Computed values

Within SG4, a neutral Ge-on-V antisite (6-fold site) in V5GaGe2 (C2/c) (32-atom cell, from the pure elements) (remark: doubtful: it includes the strain energy of another functional's geometry) is found to have a formation energy of 1.4 eV. The neutral V_{Ga} defect (site 5 of 5) in Ga5InN5Sb (No. 156) (36-atom cell, from the pure elements) was studied in DFT (PBEsol), where its formation energy equals 5.6 eV. The neutral N_{i} defect in SnTi4N2O (No. 187) (32-atom cell, from the pure elements) was studied in DFT (PBEsol), where its formation energy equals 1.0 eV. The neutral In_{i} defect in InLa5Te4 (No. 87) (30-atom cell, from the pure elements) was studied in MACE-MPA-0 (machine-learned potential), where its formation energy equals 2.2 eV. The neutral V_{Si} defect (next to 3 Pt) in PtIrMg4Si2 (No. 187) (32-atom cell, from the pure elements) was studied in HSE06 hybrid DFT (remark: doubtful: it includes the strain energy of another functional's geometry), where its formation energy equals 1.9 eV. The neutral N_{i} defect in In2Pd9Y (No. 123) (24-atom cell, from the pure elements) was studied in HSE06 hybrid DFT (remark: doubtful: it includes the strain energy of another functional's geometry), where its formation energy equals 1.8 eV. A neutral S interstitial in SrS2 (C2/c) (24-atom cell, Sr-rich) was studied in DFT-LDA (remark: doubtful: it includes the strain energy of another functional's geometry), where its formation energy equals 2.8 eV. Within HSE06 hybrid DFT, the neutral V_{Pt} defect (site 1 of 3) in Ga4Pt5Ba2 (No. 69) (33-atom cell, from the pure elements) (remark: doubtful: it includes the strain energy of another functional's geometry) is found to have a formation energy of 2.3 eV. The neutral V_{Be} defect (10-fold site) in NbBe12 (No. 139) (52-atom cell, Nb-rich) was studied in HSE06 hybrid DFT (remark: doubtful: it includes the strain energy of another functional's geometry), where its formation energy equals 1.8 eV. A neutral Pt-on-Sb antisite in PtSiSb (Pbca) (24-atom cell, from the pure elements) was studied in DFT (PBEsol), where its formation energy equals 1.6 eV. The neutral V_{Ni} defect (11-fold site) in HfNi6Ge4 (No. 187) (33-atom cell, from the pure elements) was studied in r2SCAN meta-GGA, where its formation energy equals 1.1 eV. Within TM, a neutral As vacancy (site 3 of 7) in In5Ga2As7 (R3m) (42-atom cell, from the pure elements) (remark: doubtful: it includes the strain energy of another functional's geometry) is found to have a formation energy of 2.3 eV. The neutral V_{N} defect in Zr5C3N2 (No. 166) (40-atom cell, from the pure elements) was studied in r2SCAN meta-GGA, where its formation energy equals 3.5 eV. Within LAK, the neutral V_{Sn} defect in Sn3NiIr2Sc3 (No. 157) (27-atom cell, from the pure elements) (remark: doubtful: it includes the strain energy of another functional's geometry) is found to have a formation energy of 2.2 eV. Within PET-MAD-S 1.6 (machine-learned potential), the neutral V_{Zn} defect (site 3 of 4) in SnZn8Mg3 (No. 156) (36-atom cell, from the pure elements) is found to have a formation energy of 0.5 eV. Within r2SCAN meta-GGA, the neutral V_{N} defect in Ga2NP (No. 115) (32-atom cell, from the pure elements) is found to have a formation energy of 3.2 eV. The neutral V_{Cu} defect (next to 6 Cu and 6 Pt) in Cu3Pt2 (No. 84) (40-atom cell, Cu-rich) was studied in HSE06 hybrid DFT (remark: doubtful: it includes the strain energy of another functional's geometry), where its formation energy equals 1.6 eV. Within r2SCAN meta-GGA, a neutral O vacancy (site 1 of 3) in K2S2O5 (P21/m) (36-atom cell, from the pure elements) is found to have a formation energy of 2.8 eV. The neutral V_{Ge} defect (site 1 of 7) in Ge7Si2C3 (No. 8) (36-atom cell, from the pure elements) was studied in r²SCAN+SOC (remark: doubtful: it includes the strain energy of another functional's geometry), where its formation energy equals 1.1 eV. A neutral Au-on-Ti antisite (8-fold site) in Ti2Pd2Au2InAl (P-4m2) (32-atom cell, from the pure elements) was studied in HSE06 hybrid DFT (remark: doubtful: it includes the strain energy of another functional's geometry), where its formation energy equals 1.3 eV. The neutral V_{Ag} defect (site 6 of 8) in In3CuAg8 (No. 156) (48-atom cell, from the pure elements) was studied in SG4 (remark: doubtful: it includes the strain energy of another functional's geometry), where its formation energy equals 0.9 eV. The neutral Ag_{Zn} defect (site 3 of 3) in Ga3Zn4AgSr2 (No. 115) (30-atom cell, from the pure elements) was studied in r²SCAN+rVV10 (remark: doubtful: it includes the strain energy of another functional's geometry), where its formation energy equals 0.2 eV. Within r²SCAN+D4, the neutral V_{F} defect (2-fold site) in SrCsF3 (No. 127) (30-atom cell, from the pure elements) (remark: doubtful: it includes the strain energy of another functional's geometry) is found to have a formation energy of 6.6 eV. The neutral V_{Hf} defect (next to 2 Al and 8 Ge) in AlHf4Ge7 (No. 5) (48-atom cell, from the pure elements) was studied in MS-PBEl (remark: doubtful: it includes the strain energy of another functional's geometry), where its formation energy equals 2.8 eV. Within DFT (PBEsol), the neutral V_{S} defect (site 3 of 4) in Zn4Hg3S7 (No. 119) (28-atom cell, from the pure elements) is found to have a formation energy of 1.9 eV. The neutral V_{Se} defect (site 2 of 2) in ZrSSe (No. 31) (24-atom cell, from the pure elements) was studied in r2SCAN meta-GGA (remark: doubtful: it includes the strain energy of another functional's geometry), where its formation energy equals 3.6 eV. Within SevenNet-0 (machine-learned potential), a neutral O vacancy (site 3 of 8) in BiTeO4 (Cc) (24-atom cell, from the pure elements) is found to have a formation energy of 1.7 eV. Within MACE-MPA-0 (machine-learned potential), the neutral V_{Te} defect (site 1 of 4) in ZnBeTe2 (No. 8) (32-atom cell, from the pure elements) is found to have a formation energy of 3.2 eV. A neutral La interstitial in CaLa2Te3 (P-3m1) (24-atom cell, from the pure elements) was studied in r²SCAN+SOC, where its formation energy equals 3.1 eV. A neutral In vacancy (site 3 of 3) in In3GaAl4As8 (Cm) (32-atom cell, from the pure elements) was studied in DFT (PBEsol) (remark: doubtful), where its formation energy equals 3.2 eV. The neutral V_{Hf} defect in AgAuZrHf (No. 99) (32-atom cell, from the pure elements) was studied in DFT (PBEsol), where its formation energy equals 3.2 eV. Within PET-OMAD-S (machine-learned potential), the neutral Zn_{Au} defect (14-fold site) in Zn2Au10Sr (No. 2) (26-atom cell, from the pure elements) is found to have a formation energy of -0.2 eV.